OH/Si(111) at 1 ML coverage (one OH on every topmost Si), etch step (*Si)3Si(OH) + HBr(g) → (*Si)3SiBr + H2O(g) (HBr replacing OH), computational cell spanning 1.15 nm² in the surface plane / HSE06-D3(BJ)//r2SCAN+rVV10 with a ωB97M-V cluster correction (remark: r2SCAN+rVV10 missed its lab check on barriers; a higher saddle may lie on the way; the saddle covers only a later part of the step; the saddle covers only part of the step) / backward barrier from the surface-bound products 0.51 eV
Ga dangling bond (back-bonds to two As and one O) near Al2O3 on In0.5Ga0.5As(001) with a cation-terminated surface, 0.5 Å into the In0.5Ga0.5As from interface 1, the upper cation-terminated (001) face of In0.5Ga0.5As against Al2O3, total charge +1, reaction: Ga-H → bare Ga + H in a nearby bond / HISS (remark: one path at one site in one model; the bonds that change differ from those named; a higher saddle may be missing; not checked against measurements) / Ea,rev 1.06 eV
NH2/NH-terminated β-Si3N4(0001) (6.0 and 6.0 nm⁻², respectively), etch step (*N)2SiF2 + NH3(g) → (*N)SiF2(NH2) + *NH (NH3 breaking the Si-N back bond; once the site has reacted with 1 HF; the site also has a dative bond to *NH2), simulation cell with a 1.50 nm² cross-section parallel to the surface / ωB97M-V//r2SCAN+rVV10 (remark: r2SCAN+rVV10 missed its lab check on barriers; other bonds change too) / reverse reaction barrier 1.80 eV
α-quartz SiO2(0001) with a geminal silanol density of 9.7 nm⁻², etch step (*O)2SiF2 + Cl2(g) → (*O)SiClF2 + *OCl (Cl2 breaking the Si-O back bond), computational cell spanning 1.44 nm² in the surface plane / rev-vdW-DF2//r2SCAN+rVV10 (remark: r2SCAN+rVV10 missed its lab check on barriers; a ligand bridges two atoms, which the equation doesn't show; a lower path may exist) / Ea,rev 0.27 eV
clean GaN(0001)-2×2 with Ga adatoms, reaction SiH4(g) → SiH3* + H* (dissociative adsorption; SiH3 goes to the Ga adatom and H to the Ga rest atom) at an adatom and the nearest rest atom (bare Ga and bare Ga), 1.05 nm² cell / ωB97M-V//r2SCAN+rVV10 (remark: r2SCAN+rVV10 missed its lab check on barriers; other bonds change too; the product isn't quite the equation's) / Ea,rev 1.34 eV
clean GaAs (111)B substrate with the (2×2) surface structure, reaction In(CH3)3(g) → In(CH3)2* + CH3* (dissociative adsorption) at two atoms of one trimer (bare As and bare As), cell cross-section 1.66 nm² parallel to the surface / HSE06-D3(BJ)//r2SCAN+rVV10 (remark: r2SCAN+rVV10 missed its lab check on barriers; other bonds change too) / Ea,rev 0.78 eV
H-terminated AlN(0001), reaction Ga(CH3)3(g) + H* → Ga(CH3)2* + CH4(g) (exchange with a surface group; the molecule's C atom bonds to the surface group's H atom, and the rest of the molecule stays on the surface) at a surface Al atom, H on 3 of every 4 surface atoms, 1.00 nm² slab cell / RPBE//r2SCAN+rVV10 (remark: not checked against measurements; other bonds change too; the product isn't quite the equation's) / backward barrier from the adsorbed products 1.47 eV
Si3≡C• dangling bond near the Al2O3/4H-SiC(0001) interface, 1.0 Å into the 4H-SiC from interface 2, the C face, (000-1), of 4H-SiC against Al2O3, total charge 0, reaction: among the atoms of C• + H2, a step that breaks C-H and Al-H and forms C-H, Al-H and Al-H / DFT-HSE06 (remark: one path at one site in one model; a more direct path may be much lower; the dangling bond's spin starts on another atom; an end point may not be fully relaxed; more than one step, with one saddle converged; this method missed its lab check) / Ea,rev 0.82 eV
near-interfacial V_O in an amorphous HfO2/InGaZn4O7 bilayer, both layers amorphous, 5.5 Å into the amorphous HfO2 from interface 2, total charge +2, reaction: H in the O vacancy + H on a nearby anion → the vacancy + H2 / HISS (remark: one path at one site in one model; the H2 is bound to the site; more than one step, with one saddle converged; not checked against measurements) / Ea,rev 0.43 eV
bare 4H-SiC(11-20), etch step CH3F(g) → CH3 (on 1 Si) + F (on 1 Si) (CH3F breaking its C-F bond), simulation cell with a 1.07 nm² cross-section parallel to the surface / rev-vdW-DF2//r2SCAN+rVV10 (remark: not checked against measurements; a lower path may exist; a spin crossing wasn't calculated; its electronic state is in doubt) / reverse reaction barrier 2.71 eV
N dangling bond (backed by two Si and one Ga) near the interface of Si3N4 on the polar faces of Al0.25Ga0.75N, 1.1 Å into the amorphous Si3N4 from interface 1, the metal face, (0001), of Al0.25Ga0.75N against Si3N4, total charge 0, reaction: N-H + H′2 → N-H′ + HH′ / HISS (remark: one path at one site in one model; an end point may not be fully relaxed; more than one step, with one saddle converged; not checked against measurements) / Ea,rev 2.08 eV
a Si dangling bond (backed by two O and one Si) near the interface of SiO2 on Si(110), 1.4 Å into the amorphous SiO2 from interface 1, total charge 0, reaction: Si-H + H2O → Si-OH + H2 / DFT-HSE06 (remark: one path at one site in one model; the products have a lower arrangement; not checked against measurements) / Ea,rev 1.77 eV / reaction energy ΔEr (EFS − EIS) -0.03 eV